DFT results

compound; space group; case; method; remark; result
WCl3Br → WCl2Br + Cl (gas phase); -; -; r²SCAN-D4//ωB97X-D3(BJ); not checked against measurements; bond dissociation energy at 0 K 4.04 eV
a-InGaZnO4 (cooled at 270 K/ps) with interstitial H; -; charge -1, as a hydroxyl whose O is bonded to In at 2.31 Å, In at 2.40 Å, In at 2.46 Å, In at 2.57 Å, with the next O 1.85 Å from H; r2SCAN; "a learned potential made the glass; this method's wavenumbers just missed their lab check"; "harmonic O-H stretch wavenumber 3520 cm-1; O-H bond length 0.976 Å; Bader charge of H 0.57 e"
a (100) superlattice of rutile TiO2 and GeO2; -; 5 and 1 cation planes in turn, stress-free, space group P2/m; HSE06 on r²SCAN+rVV10 geometries; not checked against measurements; calculated band gap 3.30 eV
unsupported (110) nanosheet comprising 8 cationic layers of orthorhombic Pca21-HfO2; -; polar axis c, with 3 × (O replaced by 2 F) on each face per 36 Å² cell; r²SCAN+rVV10; "not checked against measurements; it may have no barrier to the lower form; only metastable"; "mean bond length of O bound to 3 cations (at the surface) 2.05 Å; mean Bader charge of O bound to 3 cations (at the surface) -1.29 e"
single N adatom on uncoated GaN(10-10); -; -; HSE06//r²SCAN+rVV10; "the same calculation in r2SCAN+rVV10 missed its lab check on barriers; the adatom is metastable, as it's lower once it enters or rearranges the surface"; hopping diffusion barrier in the easiest direction 1.616 eV
a-Si3N4 with 4.3 NH2 and 4.3 NH groups per nm² after chemisorption of Mo(cht)(CO)3 as Mo(cht)(CO)2* with loss of CO; -; H2 adsorbed, 1.16 nm² cell; optB88-vdW//r²SCAN+rVV10; "not checked against measurements; one patch of a glass that a learned potential made; the slab has a lower form"; molecular adsorption energy (negative if bound) -0.10 eV
near-interface oxygen vacancy in a-ZrO2/a-Al2O3; -; 0.5 Å into the amorphous Al2O3 from interface 2, at a site bonded to 2 Al + 1 Zr; HSE06; "one site in one model; this method missed its lab check; includes rebonding"; "vertical level above valence band of amorphous ZrO2 (charge +1 to 0) 4.87 eV; relaxation energy after the vertical transition (charge +1 to 0) 1.74 eV; vertical level above valence band of amorphous ZrO2 (charge 0 to +1) 1.71 eV; relaxation energy after the vertical transition (charge 0 to +1) 1.42 eV; mass-weighted displacement ΔQ between the charge states (+1/0) 9.4 amu^½ Å"
ZnO; -; arsenic-for-oxygen substitution, charge +1, spin 1, about C1 symmetry, nucleus: Zn with 3 O at 1.93 to 1.94 Å and 1 As at 2.47 Å, 2.47 Å from the atom with the most spin; HSE06; -; "quadrupole coupling eQVzz/h of ⁶⁷Zn 40.4 MHz; field-gradient asymmetry η 0.16; net spin on the atom (in its Voronoi cell) 0.088 electrons; net s spin on the atom (in its PAW sphere) -0.004 electrons; net p spin on the atom (in its PAW sphere) 0.020 electrons; net d spin on the atom (in its PAW sphere) 0.034 electrons"
diamond (C); -; substitutional fluorine, charge +2, 1 unpaired electron, no free-carrier scattering, 1e20 defects/cm³; r²SCAN + T-matrix and Boltzmann transport; "this method missed its lab check on dopants that give free carriers; leaves out scattering by the defect's spin or reorientation"; "mean phonon-defect scattering rate from the force-constant change alone (4 THz) 0.62 ns⁻¹; mean phonon-defect scattering rate from the force-constant change alone (6 THz) 3.6 ns⁻¹; mean phonon-defect scattering rate from the force-constant change alone (8 THz) 16 ns⁻¹; mean phonon-defect scattering rate from the force-constant change alone (12 THz) 260 ns⁻¹; mean phonon-defect scattering rate from the force-constant change alone (16 THz) 130 ns⁻¹; mean phonon-defect scattering rate from the force-constant change alone (24 THz) 120 ns⁻¹"
gaseous [Y(NCO)3]2; -; -; PBE0-D3(BJ); -; "dipole moment 0.12 D; HOMO energy -8.55 eV; calculated HOMO-LUMO gap 6.71 eV; zero-point energy 208.5 kJ/mol; standard entropy at 298 K 713 J/(mol K); harmonic wavenumber of the strongest infrared band 2316 cm-1"
gaseous AlMe2Br; -; name: bromodimethylaluminium; ωB97X-D3(BJ); -; "Al-C distance (center to ligand) 1.942 Å; Al-Br distance 2.266 Å; smallest Br-Al-C angle 116 degrees; largest Br-Al-C angle 117 degrees; C-Al-C angle 127 degrees"
4H-SiC; P6_3mc; silicon vacancy paired with a phosphorus-for-silicon substitution, 4H polytype, charge -3, on the Si site with 4 C at 1.88 to 1.89 Å and the Si site with 4 C at 1.89 to 1.90 Å; r2SCAN; -; "Bader charge of C (one atom 1.2 Å from the defect's centre) -2.45 e; Bader charge of C (one atom 2.1 Å from the defect's centre) -2.46 e; Bader charge of C (mean over 2 atoms 2.6 Å from the defect's centre) -2.65 e; Bader charge of Si (mean over 2 atoms 2.6 Å from the defect's centre) 2.75 e; Bader charge of Si (mean over 2 atoms 2.7 Å from the defect's centre) 2.72 e; Bader charge of C (mean over 2 atoms 3.0 Å from the defect's centre) -2.50 e"